compound	space group	case	method	remark	result
amorphous In-Zn oxide (In:Zn = 1:2)	-	Zn atom (neighbours O at 1.88, 1.92, 2.03 and 2.06 Å; nearest metal Zn at 2.82 Å; 2.57 Å from the defect) at interstitial H (charge +1; as a hydroxyl; nearest metals Zn at 2.3 Å, Zn at 2.4 Å, In at 2.5 Å, Zn at 2.5 Å and Zn at 2.6 Å)	HSE06 ΔSCF on r²SCAN geometries	not checked against measurements; a learned potential made the glass; without the cell's charged background, about 0.2 eV higher per unit of positive charge	core-level Zn 2p binding-energy shift (relative to its element's mean in the defect-free film) 0.27 eV
a-InGaZnO (In:Ga:Zn = 1:1:2)	-	Zn atom (neighbours O at 1.87, 1.96 and 1.98 Å; nearest metal In at 3.19 Å; 2.28 Å from the defect) at an O vacancy (charge +2; the missing O was bonded to 2 In and 2 Zn; nearest metals Zn at 2.3 Å, In at 2.3 Å, In at 2.4 Å, Zn at 2.9 Å and Zn at 3.2 Å)	r²SCAN ΔSCF	not checked against measurements; a learned potential made the glass; includes a lasting rearrangement of the glass; without the cell's charged background, about 0.2 eV higher per unit of positive charge	core-level Zn 2p binding-energy shift (relative to its element's mean in the defect-free film) 1.03 eV
Cu2 O1	Pn$\bar{3}$m, No. 224	defect pair of Zn replacing Cu and Na replacing Cu (Zn$_{Cu}$–Na$_{Cu}$), charge +1, atom: Zn with 2 O at 1.83 to 1.86 Å, part of the defect	r²SCAN ΔSCF	such values missed their lab check, which had only other elements; less sure, as charge may have moved towards the hole	core-level Zn 2p binding-energy shift (relative to Zn on Cu's site at charge +1) -0.23 eV; final-state (screening) part of the Zn 2p shift (relative to Zn on Cu's site at charge +1) 0.05 eV
a-InGaZnO (In:Ga:Zn = 1:2:1)	-	nearest metal to an H on metal at interstitial H (charge -1)	r²SCAN ΔSCF	not checked against measurements; a learned potential made the glass; without the cell's charged background, about 0.2 eV higher per unit of positive charge; most sites include a lasting rearrangement of the glass; most sites probably have a lower form	core-level Zn 2p binding-energy shift (relative to its element's mean in the defect-free film, lowest of 12 sites where that is Zn) -0.47 eV; core-level Zn 2p binding-energy shift (relative to its element's mean in the defect-free film, highest of 12 sites where that is Zn) 0.46 eV; core-level Zn 2p binding-energy shift (relative to its element's mean in the defect-free film, mean over the 9 sites where it's bonded to 3 O and 1 H) 0.00 eV; core-level Zn 2p binding-energy shift (relative to its element's mean in the defect-free film, mean over the 3 sites where it's bonded to 4 O and 1 H) -0.11 eV
bixbyite In2O3	Ia-3	Mo on In's site next to Zn on In's site, charge +2, on the In site with 6 O at 2.13 to 2.23 Å, atom: Zn with 4 O at 1.96 to 2.14 Å, part of the defect	r²SCAN ΔSCF	such values missed their lab check, which had only other elements	core-level Zn 2p binding-energy shift (relative to Zn on In's site at charge -1) 1.35 eV; initial-state part of the Zn 2p shift (relative to Zn on In's site at charge -1) 1.56 eV; final-state (screening) part of the Zn 2p shift (relative to Zn on In's site at charge -1) -0.21 eV
a-Ga-Zn-O (cation ratio Ga:Zn = 1:1)	-	Zn atom (with a share of the trapped electrons; neighbours O at 1.90, 2.03 and 2.11 Å; nearest metal Ga at 2.43 Å; 2.58 Å from the defect) at an O vacancy holding one H (charge -1; as H on metal; the missing O was bonded to 1 Ga and 3 Zn; nearest metals Zn at 1.7 Å, Zn at 1.9 Å, Ga at 2.2 Å, Zn at 2.6 Å and Ga at 3.2 Å)	HSE06 ΔSCF on r²SCAN geometries	not checked against measurements; a learned potential made the glass; metals trap two of the electrons; without the cell's charged background, about 0.2 eV higher per unit of positive charge	core-level Zn 2p binding-energy shift (relative to its element's mean in the defect-free film) -0.03 eV
a-Ga-Zn-O (cation ratio Ga:Zn = 1:2)	-	Zn atom (with a share of the trapped electrons; neighbours O at 1.98, 2.04 and 2.14 Å; nearest metal Ga at 2.43 Å; 1.54 Å from the defect) at an O vacancy holding one H (charge -1; as H on metal; the missing O was bonded to 1 Ga and 2 Zn; nearest metals Zn at 1.5 Å, Ga at 1.6 Å, Zn at 1.9 Å, Ga at 3.2 Å and Zn at 3.2 Å)	HSE06 ΔSCF on r²SCAN geometries	not checked against measurements; a learned potential made the glass; metals trap two of the electrons, and in HSE06 such forms are almost never as stable as charge +1; without the cell's charged background, about 0.2 eV higher per unit of positive charge	core-level Zn 2p binding-energy shift (relative to its element's mean in the defect-free film) -0.38 eV
a-InGaZnO (In:Ga:Zn = 5:1:6)	-	Zn atom (with a share of the trapped electrons; neighbours O at 1.96, 2.04 and 2.07 Å; nearest metal Zn at 2.36 Å; 3.18 Å from the defect) at interstitial H (charge -1; as a hydroxyl; nearest metals Zn at 2.3 Å, In at 2.5 Å, Ga at 2.8 Å, In at 3.0 Å and Zn at 3.2 Å)	LAK ΔSCF on r²SCAN geometries	not checked against measurements; a learned potential made the glass; it may ionize in a larger cell; metals trap two of the electrons, and in HSE06 such forms are almost never as stable as charge +1; includes a lasting rearrangement of the glass; without the cell's charged background, about 0.2 eV higher per unit of positive charge	core-level Zn 2p binding-energy shift (relative to its element's mean in the defect-free film) -0.19 eV
a-InGaZnO (In:Ga:Zn = 1:3:2)	-	Zn atom (with a share of the trapped electrons; neighbours O at 1.94 and 1.97 Å; nearest metal Ga at 2.49 Å; 1.16 Å from the defect) at an O vacancy with one H 3.6 Å away (charge -1; as H on metal; the missing O was bonded to 1 Ga and 3 Zn; the metals nearest to the vacant site are Zn at 1.2 Å, Ga at 1.6 Å, Zn at 2.4 Å, Ga at 3.0 Å and Ga at 3.5 Å)	LAK ΔSCF on r²SCAN geometries	not checked against measurements; a learned potential made the glass; metals trap two of the electrons, and in HSE06 such forms are almost never as stable as charge +1; without the cell's charged background, about 0.2 eV higher per unit of positive charge	core-level Zn 2p binding-energy shift (relative to its element's mean in the defect-free film) 0.27 eV
amorphous Al$_2$O$_3$ film on amorphous InGaZnO$_4$	-	Zn atom (bonded to 3 O at 1.83 to 2.08 Å and 1 N at 2.02 Å; bonded to the added N; 0.2 Å into the amorphous InGaZnO4 from the interface) at N on O's site with added H (charge 0; 0.7 Å into the amorphous InGaZnO4 from the interface) in a stack	PBEsol ΔSCF on HSE06 geometries	atoms' shifts narrowly missed their lab check; one small model of the interface; includes a wider rearrangement of the stack	core-level Zn 2p binding-energy shift (relative to the mean line inside the amorphous InGaZnO4 without the defect) 0.19 eV; initial-state part of the Zn 2p shift (relative to the mean line inside the amorphous InGaZnO4 without the defect) 0.22 eV; final-state (screening) part of the Zn 2p shift (relative to the mean line inside the amorphous InGaZnO4 without the defect) -0.03 eV
amorphous InGaZnO4 of low density (4.75 g/cm³)	-	Zn atom (neighbours O at 1.87, 1.95, 2.17 and 2.27 Å; nearest metal Ga at 3.14 Å; 3.82 Å from the defect) at an O vacancy (charge +2; the missing O was bonded to 3 In and 1 Ga; nearest metals In at 2.0 Å, In at 2.2 Å, Ga at 2.4 Å, In at 2.8 Å and Zn at 3.6 Å)	HSE06 ΔSCF on r²SCAN geometries	not checked against measurements; a learned potential made the glass; includes a lasting rearrangement of the glass; without the cell's charged background, about 0.2 eV higher per unit of positive charge	core-level Zn 2p binding-energy shift (relative to its element's mean in the defect-free film) 0.13 eV
zinc-blende ZnS	F$\bar{4}$3m, No. 216	Sn replacing Zn (Sn$_{Zn}$), charge +2, atom: Zn with 4 S at 2.30 to 2.44 Å, 3.9 Å from the defect	HSE06 ΔSCF on r²SCAN geometries	such values missed their lab check, which had only other elements	core-level Zn 2p binding-energy shift (relative to the perfect crystal) 0.87 eV
amorphous In-Ga-Zn oxide (In:Ga:Zn = 3:1:2)	-	Zn atom (neighbours O at 1.97, 2.00, 2.04, 2.11 and 2.13 Å; nearest metal In at 3.10 Å; 2.47 Å from the defect) at interstitial H (charge +1; as a hydroxyl; nearest metals Zn at 2.3 Å, Zn at 2.5 Å, Zn at 2.8 Å, Ga at 3.1 Å and Zn at 3.1 Å)	HSE06 ΔSCF on r²SCAN geometries	not checked against measurements; a learned potential made the glass; without the cell's charged background, about 0.2 eV higher per unit of positive charge	core-level Zn 2p binding-energy shift (relative to its element's mean in the defect-free film) -0.20 eV
amorphous In-Zn oxide (In:Zn = 1:1)	-	Zn atom (neighbours O at 1.97, 2.04 and 2.04 Å; H at 1.58 Å; nearest metal Zn at 2.76 Å; 1.58 Å from the defect) at an O vacancy holding one H (charge -1; as H on metal; the missing O was bonded to 1 In and 2 Zn; nearest metals Zn at 1.8 Å, In at 2.4 Å, Zn at 2.4 Å, In at 3.4 Å and Zn at 3.7 Å)	LAK ΔSCF on r²SCAN geometries	not checked against measurements; a learned potential made the glass; it may ionize in a larger cell; metals trap two of the electrons, and in HSE06 such forms are almost never as stable as charge +1; without the cell's charged background, about 0.2 eV higher per unit of positive charge	core-level Zn 2p binding-energy shift (relative to its element's mean in the defect-free film) 0.18 eV
a-InGaZnO (In:Ga:Zn = 5:1:3)	-	Zn atom (neighbours O at 2.03, 2.06, 2.08 and 2.13 Å; H at 1.68 Å; nearest metal In at 2.88 Å; 1.68 Å from the defect) at interstitial H (charge -1; as H on metal; nearest metals Zn at 1.7 Å, In at 1.9 Å, In at 2.7 Å, In at 3.3 Å and Ga at 3.3 Å)	HSE06 ΔSCF on r²SCAN geometries	not checked against measurements; a learned potential made the glass; usually not the lowest form at this charge; without the cell's charged background, about 0.2 eV higher per unit of positive charge	core-level Zn 2p binding-energy shift (relative to its element's mean in the defect-free film) -0.07 eV
a-InGaZnO (In:Ga:Zn = 2:1:3)	-	nearest metal to an H on metal at an O vacancy holding one H (charge +1)	r²SCAN ΔSCF	not checked against measurements; a learned potential made the glass; without the cell's charged background, about 0.2 eV higher per unit of positive charge; some sites include a lasting rearrangement of the glass	core-level Zn 2p binding-energy shift (relative to its element's mean in the defect-free film, lowest of 10 sites where that is Zn) -0.21 eV; core-level Zn 2p binding-energy shift (relative to its element's mean in the defect-free film, highest of 10 sites where that is Zn) 0.59 eV